r²SCAN run on LaPt3B (Pm), neutral Pt vacancy (V(Pt)) (12-fold site), calculated in a cell of 30 atoms finished: largest shift of a host atom = 0.122 Å
r²SCAN run on BaMnS2O8 (P321), neutral Li at an interstitial site (Li(i)), calculated in a cell of 36 atoms finished: largest shift of a host atom = 0.287 Å
r²SCAN run on Hf3Rh2NiInAl2 (Cm), neutral Hf on the Al site (Hf(Al)), calculated in a cell of 27 atoms finished: largest shift of a host atom = 0.195 Å
r²SCAN run on Ba2Mg4Sn3Sb (P-4m2), neutral Sn interstitial, 40-atom cell finished: largest shift of a host atom = 0.631 Å
r2SCAN+D3(BJ) run on ordered MoS1.5Te0.5 (P2/m), neutral interstitial S (S(i)), calculated in a cell of 24 atoms (remark: doubtful: the cells may differ in a second way, such as a distortion that only some of them made, so their differences needn't come from the stated change) finished: largest shift of a host atom = 1.584 Å
PBEsol run on Fr2KNiF6 (I4/mmm), neutral H at an interstitial site (H(i)), calculated in a cell of 30 atoms finished: largest shift of a host atom = 0.407 Å
r²SCAN run on Co9B2Si4 (I-42m), neutral Co vacancy (12-fold site), 30-atom cell finished: largest shift of a host atom = 0.198 Å
r²SCAN run on MnFeSi2 (P2_1), neutral H at an interstitial site (H(i)), calculated in a cell of 32 atoms finished: largest shift of a host atom = 0.087 Å
r²SCAN run on ScCu3Ga2 (P6_3/mmc), neutral interstitial Ga (Ga(i)), calculated in a cell of 36 atoms finished: largest shift of a host atom = 0.518 Å
r²SCAN run on RuIn2 (P4/mmm), neutral interstitial In (In(i)), calculated in a cell of 24 atoms finished: largest shift of a host atom = 0.222 Å
PBEsol run on LaAg4Zn8 (C2/m), neutral C interstitial, 26-atom cell finished: largest shift of a host atom = 0.147 Å
rVV10 run on CuAsSe2 (Pnma), neutral interstitial Se (Se(i)), calculated in a cell of 32 atoms finished: largest shift of a host atom = 1.448 Å
r²SCAN run on Ir5Co4 (I4/mmm), neutral C at an interstitial site (C(i)), calculated in a cell of 27 atoms (remark: not the ground state) finished: largest shift of a host atom = 0.109 Å
r²SCAN run on CaCu3S3 (R-3), neutral interstitial S (S(i)), calculated in a cell of 28 atoms finished: largest shift of a host atom = 0.579 Å
r²SCAN run on Sr2Pd5P2 (P4/mmm), neutral B at an interstitial site (B(i)), calculated in a cell of 36 atoms finished: largest shift of a host atom = 0.484 Å
r²SCAN run on HgZn5SeTe5 (Cm), neutral interstitial Se (Se(i)), calculated in a cell of 36 atoms finished: largest shift of a host atom = 1.244 Å